Computed values

Calculations on I4/mmm In(001) covered by Fm-3m HfN(100) with r²SCAN+rVV10 yield an interface separation energy of 1.31 J m-2, a shortest interatomic distance across the interface of 2.56 Å and a work function difference (film minus the substrate) of -1.67 eV.
With r²SCAN+rVV10 with HSE06 band edges, we obtain for Fm-3m TiN(100) on top of Pmc21 AlGaN2(010) [wurtzite (10-10)] (remark: this method failed a lab check: a barrier's change between two metals on one substrate) a barrier height ΦBn of 1.82 eV and a barrier height ΦBp of 2.57 eV.
With r²SCAN+rVV10 with HSE06 band edges, we obtain for P42/mcm AgTaF6(001) on Ia-3 In2O3(100) a VBM of the film relative to the substrate of -0.536 eV and a CBM of the film relative to the substrate of 2.06 eV.
With r²SCAN+rVV10 with HSE06 band edges, we obtain for Immm V3B4(001) on top of Fm-3m MgO(100) (remark: this method failed a lab check: a barrier's change between two metals on one substrate) a barrier height ΦBn of 1.77 eV and a barrier height ΦBp of 4.92 eV.
Calculations on Fm-3m KF(100) grown on C2/c Li3TaO4(001) with r²SCAN+rVV10 with HSE06 band edges yield a VBM of the film relative to the substrate of -1.92 eV and a CBM of the film relative to the substrate of 0.320 eV.
With r²SCAN+rVV10, we obtain for Fm-3m Co2FeAl(111) on Pna21 BeSiN2(010) (remark: this method failed a lab check: work of separation) an interface separation energy of 2.68 J m-2.
Calculations on P6222 NbSi2(10-10) on top of F-43m SiGe(110) with r²SCAN+rVV10 with HSE06 band edges (remark: this method failed a lab check: a barrier's change between two metals on one substrate) yield a barrier height ΦBn of 0.886 eV and a barrier height ΦBp of 0.122 eV.
With r²SCAN+rVV10, we obtain for Re(0001)/wolframite-type MgWO4(010) an equilibrium interface separation deq of 2.17 Å.
With r²SCAN+rVV10 with HSE06 band edges, we obtain for P42/nmc ZrO2(001) grown on Pca21 HfO2(100) a VBM of the film relative to the substrate of -0.219 eV and a CBM of the film relative to the substrate of -0.567 eV.
With r²SCAN+rVV10, we obtain for Zr(0001)/rutile-type MgF2(101) (remark: this method failed a lab check: a work of adhesion's change between two substrates) a work of interfacial separation per unit area of 1.24 J m-2, a work of adhesion (capped at twice the metal surface energy) of 1.24 J m-2 and a wetting angle of 111 degrees.
Calculations on P-3c1 Mg4Nb2O9(0001) grown on P4/nmm BiOF(001) with r²SCAN+rVV10 with HSE06 band edges yield a VBM of the film relative to the substrate of 1.17 eV and a CBM of the film relative to the substrate of 2.21 eV.
With r²SCAN+rVV10, we obtain for Pmn21 Te2SO7(010) on I-43m Ca4Al6O13(100) an interface separation energy of 0.211 J m-2, a shortest interatomic distance across the interface of 1.98 Å and a dipole potential step across the interface of -0.0473 eV.
With r²SCAN+rVV10 with HSE06 band edges, we obtain for Fm-3m K2O(110) on Pm-3m CsBr(110), fit 2 a VBM of the film relative to the substrate of 2.63 eV and a CBM of the film relative to the substrate of 0.282 eV.
Calculations on R-3c GaF3(01-12) covered by I4/mmm ZrH2(112) with r²SCAN+rVV10 yield a shortest interatomic distance across the interface of 2.11 Å and a dipole potential step across the interface of -4.41 eV.
With r²SCAN+rVV10 with HSE06 band edges, we obtain for Pm-3m SrTiO3(100) grown on I4/mcm RbN3(001) a VBM of the film relative to the substrate of -0.366 eV and a CBM of the film relative to the substrate of -2.59 eV.
Calculations on Ti3SiC2 on a CdSe(000-1) substrate with r²SCAN with HSE06 band edges (remark: this method failed a lab check: a barrier's change between two contacts on one III–V crystal; this method failed a lab check: a barrier's change between two nitrides or other such compounds on Si or Ge) yield a barrier height ΦBn of 0.199 eV and a barrier height ΦBp of 1.22 eV.
With r²SCAN+rVV10 with HSE06 band edges, we obtain for P-3m1 MgCl2(0001) grown on P42/nmc HgI2(001) a VBM of the film relative to the substrate of -2.70 eV and a CBM of the film relative to the substrate of 2.53 eV.
With DFT-r2SCAN, we obtain for ThMnGeO [P4/nmm] an average volume per atom of 17.7 Å³/atom.
With DFT-r2SCAN, we obtain for double perovskite NaCa2IO6 (partner: Ag(111)) a r²SCAN adhesion energy per unit area on silver (111) of 0.30 J m-2, an adhesion-to-cohesion ratio for contact with silver (111) at the r²SCAN level of 0.17 and a r2SCAN interface energy with Ag(111) of 1.49 J m-2.
With r²SCAN+rVV10 with HSE06 band edges, we obtain for P-3m1 MgI2(0001) grown on P63mc CdSe(11-20), coincidence cell 4 a VBM of the film relative to the substrate of -0.716 eV and a CBM of the film relative to the substrate of 1.97 eV.
With r²SCAN+rVV10, we obtain for Fm-3m MgO(100) covered by P41212 Ti5Si4(001) (remark: this method failed a lab check: work of separation) an interface separation energy of 1.32 J m-2.
Calculations on Fm-3m SrCl2(111) grown on P-3m1 BaMg2Sb2(0001) with r²SCAN+rVV10 with HSE06 band edges yield a VBM of the film relative to the substrate of -4.08 eV and a CBM of the film relative to the substrate of 1.41 eV.
Calculations on Fm-3m CdO(100) grown on P4/nmm BiOF(001) with r²SCAN+rVV10 with HSE06 band edges yield a VBM of the film relative to the substrate of 1.50 eV and a CBM of the film relative to the substrate of -1.82 eV.
Calculations on Sb2Te3 monolayer on a NiTe2 electrode with r²SCAN+rVV10 yield an ideal work of separation (unrelaxed) of 0.316 J m-2, an interfacial separation d_int of 3.37 Å, a contact work function of 4.65 eV and a vacuum level shift on adding the 2D layer of -0.139 eV.